According to RPBE, a triclinic ordered Mg2In2.5Ga0.5(201) slab (space group #2) (remark: relaxed again to a volume 8% larger than its try's) has an energy of chlorine adsorption with the revised Perdew–Burke–Ernzerhof (RPBE) functional of -1.47 eV.
According to RPBE, an orthorhombic ordered Zr0.5Ti0.5Si(011) slab (space group #31) (slab: large) has an energy of chlorine adsorption with the revised Perdew–Burke–Ernzerhof (RPBE) functional of -2.996 eV.
According to RPBE, a tetragonal Al3SrSi(112) slab (space group #107) has an energy of chlorine adsorption with the revised Perdew–Burke–Ernzerhof (RPBE) functional of -1.775 eV.
At the RPBE level, a tetragonal Al4RhEr2Ge2(001) slab (space group #139) (slab: large) shows an energy of chlorine adsorption with the revised Perdew–Burke–Ernzerhof (RPBE) functional of -2.22 eV, an adsorption energy of OH calculated with the RPBE functional of -1.55 eV and a RPBE adsorption energy of Cl relative to that of OH of -0.67 eV.
At the RPBE level, an orthorhombic GaRh3Mg3(110) slab (space group #65) shows an energy of chlorine adsorption with the revised Perdew–Burke–Ernzerhof (RPBE) functional of -1.815 eV.
At the RPBE level, a cubic Ag3AsSe4(110) slab (space group #215) (slab: large) (remark: relaxed again to a volume 8% larger than its try's) shows an energy of chlorine adsorption with the revised Perdew–Burke–Ernzerhof (RPBE) functional of 0.47 eV.
At the RPBE level, a tetragonal AlRe2Ti3(001) slab (space group #123) shows an energy of chlorine adsorption with the revised Perdew–Burke–Ernzerhof (RPBE) functional of -2.19 eV, an adsorption energy of OH calculated with the RPBE functional of -1.55 eV and a RPBE adsorption energy of Cl relative to that of OH of -0.642 eV.
At the RPBE level, a rhombohedral Al3CoHf2(02-21) slab (space group #166) (slab: large) shows an energy of chlorine adsorption with the revised Perdew–Burke–Ernzerhof (RPBE) functional of -2.034 eV.
According to RPBE, the (100) surface of Ca3Mg4In4 (space group Immm) (slab: large) has an energy of chlorine adsorption with the revised Perdew–Burke–Ernzerhof (RPBE) functional of -2.64 eV, an adsorption energy of OH calculated with the RPBE functional of -1.99 eV and a RPBE adsorption energy of Cl relative to that of OH of -0.65 eV.
According to RPBE, an orthorhombic Zn3IrSr3(001) slab (space group #44) (slab: large) has an energy of chlorine adsorption with the revised Perdew–Burke–Ernzerhof (RPBE) functional of -2.52 eV, an adsorption energy of OH calculated with the RPBE functional of -1.58 eV and a RPBE adsorption energy of Cl relative to that of OH of -0.937 eV.
According to RPBE, a trigonal Al2SrSi2(10-11) slab (space group #164) has an energy of chlorine adsorption with the revised Perdew–Burke–Ernzerhof (RPBE) functional of -1.277 eV.